- (112̄0)-oriented rhombohedral RhCoPt₂ surface [R3̄m], film 6.7 angstroms in thickness: PBEsol surface energy σ 2.48 J m-2